V2W2Se7Te (P3m1) by r2SCAN+rVV10 → net magnetization 0.2 μ_B/atom
V2O3 (R-3m), at 4 GPa by DFT (PBE) → density of states N(E) averaged over approximately E_F ± 0.2 eV 0.359 states/eV per atom
tetragonal CoFePt3Ni3 (P-4m2, #115) by DFT (PBE) → mass per unit volume 13.99 g cm⁻³, average nearest-neighbour interatomic distance 2.601 Å, a 3.714 Å, length of lattice vector c 7.537 Å, average of the 12 shortest interatomic distances from the Co site 2.672 Å
tetragonal HfTiNb2O8 (I-42m, #121) by mBJ → maximum atom-resolved spin moment 0.899 Bohr magnetons
rhombohedral TiRuCN (R3m, #160) by PET-OMAD-S (machine-learned potential) → ΔH_f -0.5 eV/atom
GeSc2STe3, nanosheet by DFT (LDA) (remark: doubtful: the gap is so narrow that the bands may be crossed or inverted) → calculated E_gap 0.0 eV
trigonal Sn3Si7C2 (P3m1, #156), P = 8 GPa by DFT (PBEsol) → relative volume variation -8.741 %
orthorhombic GaAlPSb (Pmm2, #25), ε_biax = -1% in the (010) plane by DFT (r2SCAN) → volume 24 Å³/atom